Computed values

ScAlN2(010) [Pmc2_1] [wurtzite (10-10)] on Na2S5(110) [Pnma] was studied in r²SCAN+rVV10 with HSE06 band edges, where its valence-band offset (ScAlN2 minus Na2S5) equals 0.289 eV and its conduction-band offset (ScAlN2 minus Na2S5) equals 1.72 eV. Within r²SCAN+rVV10 with HSE06 band edges, BaMoO4(001) [I4_1/a] on LiF(100) [Fm-3m] is found to have a valence-band offset (BaMoO4 minus LiF) of 1.47 eV and a conduction-band offset (BaMoO4 minus LiF) of -4.86 eV. Within r²SCAN+rVV10, the YP(100) [Fm-3m]/ZnTe(100) [F-43m] interface is found to have a smallest cross-interface atomic separation of 2.33 Å and an interfacial dipole of -0.852 eV. NaHoS2(0001) [R-3m] on BeO(10-10) [P6_3mc] was studied in r²SCAN+rVV10 with HSE06 band edges (remark: 4f levels left out), where its valence-band offset (NaHoS2 minus BeO) equals 4.26 eV and its conduction-band offset (NaHoS2 minus BeO) equals -2.23 eV. the NdS(100) [Fm-3m]/TaN(100) [Fm-3m] interface was studied in r²SCAN+rVV10, where its interfacial work of separation equals 1.16 J/m2, its smallest cross-interface atomic separation equals 2.58 Å and its ΔΦ (NdS relative to TaN) equals -0.853 eV. NaO(0001) [P-62m] on HfS2(0001) [P-3m1] was studied in r²SCAN+rVV10 with HSE06 band edges, where its valence-band offset (NaO minus HfS2) equals 0.635 eV and its conduction-band offset (NaO minus HfS2) equals 2.77 eV. Within r²SCAN+rVV10 with HSE06 band edges, Mo5Si3(110) [I4/mcm] on top of SiO2(01-11) [P3_221] (remark: this method failed a lab check: a barrier's change between two metals on one substrate) is found to have an electron injection barrier of 3.73 eV and a hole injection barrier of 4.14 eV. Within r²SCAN+rVV10 with HSE06 band edges, ScN(100) [Fm-3m] on CuScO2(10-10) [P6_3/mmc] is found to have a valence-band offset (ScN minus CuScO2) of 0.446 eV and a conduction-band offset (ScN minus CuScO2) of -2.28 eV. Within r²SCAN+rVV10, the SmRh(110) [Pm-3m]/CaO(100) [Fm-3m] interface, lattice match 2 is found to have a smallest cross-interface atomic separation of 2.50 Å and an interfacial dipole of 1.97 eV. Within r²SCAN+rVV10, the TiW(100) [Fd-3m] [bcc (100)]/NiSi3P4(100) [I-42m] interface (remark: this method failed a lab check: work of separation) is found to have an interfacial work of separation of 4.44 J/m2. tetragonal Cu2TeCl [No. 99] was studied in r²SCAN+rVV10, where its ΔHf equals -0.32 eV/atom. Ru(10-10) [P6_3/mmc] on top of MgSe(100) [Fm-3m] was studied in r²SCAN+rVV10 with HSE06 band edges (remark: this method failed a lab check: a barrier's change between two metals on one substrate), where its electron injection barrier equals 0.0763 eV and its hole injection barrier equals 2.46 eV.